First-principles data

| Formula | Functional | Distance between the nearest iron and boron atoms [Å] | First-neighbor distance r(Fe–Fe) [Å] |
|---|---|---|---|
| fcc B6Fe23 | DFT-r2SCAN | 2.11 | 2.36 |